| formula | symmetry | theory | interband contribution to ε2 at 3 eV | interband contribution to ε2 at 5 eV |
|---|---|---|---|---|
| TlPdHo | P6̄2m | r2SCAN | 17 | 6.5 |